Calculated properties

1. ZrHgS2 (C2/c): hybrid DFT (HSE06) computed energy gap 0.0 eV
2. (001) FeSeS surface (P213), 11.0 Å slab: HSE12 computed energy gap 3.0 eV